Calculated properties

Crystal, Case, Theory, Computed minimum direct energy gap [eV]
half-Heusler niobium iron antimonide, biaxially strained by -1% in the (001) plane, HSE06, 2.106